Simulation summary

Compound; Symmetry; Case; Functional; Result; experiment
Ag3 Al2 Sr1; P6/mmm; Pd-on-Ag substitution (Pd_{Ag}), substitution level 1/18; DFT (r2SCAN); "cell length a 5.807 Å; cell parameter along the c axis 4.241 Å; average of the 8 shortest interatomic distances from the doping site 2.733 Å; change in average atomic volume -0.443 %"; -
Mo1 Nb2 S8 V1; Imm2; -; r2SCAN+D3(BJ); "cell length a 3.253 Å; lattice constant b 24.25 Å; cell parameter along the c axis 5.646 Å"; -
Ir2 La1 Ta2; I4/mmm; Mn-on-Ir substitution (Mn_{Ir}), substitution level 1/10; DFT (r2SCAN); "cell length a 4.440 Å; cell parameter along the c axis 10.64 Å; average of the 5 shortest interatomic distances from the doping site 2.528 Å; change in average atomic volume -1.251 %"; -
Ba3In2O5Cl2; I4/mmm; -; DFT (r2SCAN); "cell length a 4.254 Å; cell parameter along the c axis 25.13 Å"; a = 4.236, c = 24.929 Å
C2 Mg1 Sn1 Ti4; P-6m2; -; DFT (r2SCAN); "cell length a 3.135 Å; cell parameter along the c axis 14.30 Å"; -
Al2 Mg1 Se4; -; Ge-on-Al substitution (Ge_{Al}) in a sheet, substitution level 1/8; DFT (r2SCAN); "cell length a 3.914 Å; z_max − z_min of the atomic positions 9.579 Å; average of the 4 shortest interatomic distances from the doping site 2.540 Å; relative change in area per atom 1.327 %"; -
Cl6 Mn1 Na1 Tl2; I4/m; Sr-on-Na substitution (Sr_{Na}), substitution level 1/5; DFT (r2SCAN); "cell length a 7.002 Å; cell parameter along the c axis 10.79 Å; average of the 6 shortest interatomic distances from the doping site 2.820 Å; change in average atomic volume 2.548 %"; -
BaSiO3; P212121; Ge substituting for Si, 1 in 8; hybrid DFT (HSE06); "cell length a 4.587 Å; lattice constant b 5.644 Å; cell parameter along the c axis 12.60 Å; average of the 4 shortest interatomic distances from the doping site 1.751 Å; change in average atomic volume 0.790 %"; -